First-principles data

Crystal & Symmetry & System & Method & Remark & Result & expt. \\
\hline
monoclinic indium germanate & - & [001] axis strained uniaxially by -1.2% & HSEsol & - & theoretical smallest direct gap 3.722 eV & unstrained In2Ge2O7 (C2/m): band gap = 4.43 eV \\
ordered Cd₀.₅Zn₀.₅S & P3m1, No. 156 & [1-100] axis strained uniaxially by +1.5% & HSE06@PBE & - & theoretical band gap 2.23 eV & - \\
Pb2SnTiO6 & Fm-3m & at 6 GPa & DFT (r2SCAN) & - & theoretical band gap 3.18 eV & - \\
cadmium cobalt oxide CdCo₇O₈ & Cm, No. 8 & - & DFT (r2SCAN) & - & largest spin moment on one atom 2.570 μB & - \\
TaPt2S6 & C2/m & - & r²SCAN+rVV10 & doubtful: it includes the strain energy of another functional's geometry & formation energy -0.68 eV per atom & - \\
ScAl3N4 & Cm & -1% biaxial strain in the (100) plane & DFT-PBE & - & theoretical smallest direct gap 3.776 eV & - \\
manganese cobalt boride MnCoB₂ & I-4m2, No. 119 & - & DFT (LDA) & - & density of states within about 0.2 eV of the Fermi level 0.666 states/eV per atom; spin polarisation near the Fermi level 39.74 %; largest spin moment on one atom 1.329 μB & - \\
ordered Cs₁.₅Rb₀.₅PtCl₆ & P-4m2, No. 115 & +6.75% shear deformation between [001] and [100] & DFT-PBEsol & - & theoretical band gap 1.94 eV & - \\
intermetallic Ag₂CuSn & Pmm2, No. 25 & +1% (010) biaxial strain & PBE+D3 & - & theoretical band gap 0.00 eV & - \\
Ta5C3 & P63/mcm & - & DFT-PBEsol & without LO-TO splitting & highest zone-center phonon frequency 556 cm⁻¹ & - \\
titanium nickel gallium phosphide Ti₂Ni₂GaP & R3m, No. 160 & - & DFT (r2SCAN) & - & shear modulus (Hill average) 89.59 GPa; Young's modulus (Hill average) 226.6 GPa; elastic constant C11 283.9 GPa; elastic constant C12 104.7 GPa; elastic constant C13 92.33 GPa & - \\
HfTiO4 & Pc & - & PET-OMat-S (machine-learned potential) & - & volume 11.0 Å³ per atom & - \\
zirconium tin oxide ZrSnO₄ & Cmmm, No. 65 & -2% (010) biaxial strain & GW (G0W0 from LDA) & - & theoretical band gap 4.28 eV & - \\
Mn (manganese) & Im-3m, No. 229 & - & DFT-PBEsol & not the ground state & net magnetic moment 0.76 μB per atom & - \\
SnSi3 & P-3m1 & -1% biaxial strain in the (10-10) plane & GFN1-xTB (tight binding) & - & volume 23.8 Å³ per atom & - \\
tin iron germanide SnFe₃Ge₂ & P-6m2, No. 187 & (0001)-layered antiferromagnetic order & DFT-PBE & - & density of states within about 0.4 eV of the Fermi level 0.757 states/eV per atom; largest spin moment on one atom 1.564 μB & - \\
ilmenite-type ZnGeO3 & R-3 & +2% uniaxial strain along [1-100] & PBE+D3(BJ) & - & theoretical band gap 1.92 eV & - \\
iron cobalt nickel germanide FeCo₃Ni₃Ge & P4mm, No. 99 & [100] axis strained uniaxially by -1.2% & DFT-PBEsol & - & lattice constant c 6.987 Å; density 9.328 g/cm³; mean distance to the nearest neighbour 2.444 Å; shortest distance from Ge to its first shell of neighbours 2.476 Å; longest distance from Ge to its first shell of neighbours 2.514 Å; mean transverse strain 0.472 % & - \\
Sc4InN5 & R-3m & +0.5% uniaxial strain along [11-20] & PET-OMAD-S (machine-learned potential) & - & volume 11.5 Å³ per atom & - \\
lead tungsten oxide Pb₂WO₅ & C2/m, No. 12 & - & PET-MAD-S 1.6 (machine-learned potential) & - & volume 17.6 Å³ per atom & - \\
intermetallic Ag₆ZnAl & P4/mmm, No. 123 & at the lattice parameters of Ag₆ZnIn & DFT (LDA) & - & theoretical band gap 0.00 eV & - \\
ZnGa₂SiO₆ & I4/m, No. 87 & - & DFT (LDA) & doubtful & hole mass (harmonic mean over directions) 1.501 m_e & - \\
ordered CuIn₀.₅Al₀.₅O₂ & R-3m, No. 166 & - & DFT-PBE & doubtful: it includes the strain energy of another functional's geometry & formation energy -1.49 eV per atom & - \\
Mg2HgZnTe4 & Cm & - & TASK & - & theoretical band gap 1.90 eV & - \\